{"compound": "Cu2HgTiS4", "space_group": "I-42m", "system": "+0.75% uniaxial strain along [100]", "method": "WC", "remark": "doubtful", "hole mass (harmonic mean over directions) [m_e]": 0.607}